First-principles data

1. zinc scandium gallium oxide (Zn₃ScGaO₆) (R3m, #160): r2SCAN meta-GGA net spin moment 0.00 Bohr magnetons per atom
2. intermetallic Pd₃In₄ (P4/mmm, #123): DFT (PBEsol) net spin moment 0.00 Bohr magnetons per atom
3. K2Mg2H3F3 (R-3m): r2SCAN+rVV10 net spin moment 0.00 Bohr magnetons per atom
4. gallium sesquisulfide (Ga₂S₃) (Imm2, #44): DFT (PBEsol) net spin moment 0.00 Bohr magnetons per atom
5. anti-litharge cuprous iodide: r2SCAN+rVV10 net spin moment 0.00 Bohr magnetons per atom
6. TlTaTe2 (P-6m2): r2SCAN meta-GGA net spin moment 0.00 Bohr magnetons per atom
7. CaAg₂SnPo₄ (I4̄2m, #121): r2SCAN+rVV10 net spin moment 0.00 Bohr magnetons per atom
8. ThPaC2 (R-3m): r2SCAN meta-GGA net spin moment 0.00 Bohr magnetons per atom
9. PbSnGe2Te4 (R3m): r2SCAN+rVV10 net spin moment 0.00 Bohr magnetons per atom
10. intermetallic MgNiZnAl (F4̄3m, #216): r2SCAN meta-GGA net spin moment 0.00 Bohr magnetons per atom
11. yttrium ruthenium phosphide (YRu₂P₂) (I4/mmm, #139): r2SCAN meta-GGA net spin moment 0.00 Bohr magnetons per atom
12. ScGaO₂(OH)₂ (Pm, #6): r2SCAN+rVV10 net spin moment 0.00 Bohr magnetons per atom
13. Ge₂SeS (Pmc2₁, #26): r2SCAN meta-GGA net spin moment 0.00 Bohr magnetons per atom
14. yttrium scandium arsenide (YScAs₂) (R3̄m, #166): r2SCAN meta-GGA net spin moment 0.00 Bohr magnetons per atom
15. rubidium sodium tin phosphide (RbNaSn₂P₂) (P3̄m1, #164): rev-vdW-DF2 net spin moment 0.00 Bohr magnetons per atom
16. CsBrF (I4/mmm): rev-vdW-DF2 net spin moment 0.00 Bohr magnetons per atom
17. bismuth tantalate (BiTaO₄) (P2/c, #13): HSE06 hybrid DFT net spin moment 0.00 Bohr magnetons per atom
18. magnesium indium nitride (Mg₃In₃N₂) (P3̄m1, #164): r2SCAN meta-GGA net spin moment 0.00 Bohr magnetons per atom
19. LaAgO3 (Pnma): r2SCAN meta-GGA net spin moment 0.00 Bohr magnetons per atom
20. Ag5Pb2O6 (P-31m): r2SCAN meta-GGA net spin moment 0.00 Bohr magnetons per atom
21. potassium monophosphide (KP) (P2₁2₁2₁, #19): r2SCAN+rVV10 net spin moment 0.00 Bohr magnetons per atom
22. SrMnBr4 (P2/m): r2SCAN+U+rVV10 net spin moment 0.00 Bohr magnetons per atom
23. BiSbBr₂ (C2/m, #12): r2SCAN+D4 net spin moment 0.00 Bohr magnetons per atom
24. bismuth selenoiodide (BiSeI) (Pnma, #62): r2SCAN+D4 net spin moment 0.00 Bohr magnetons per atom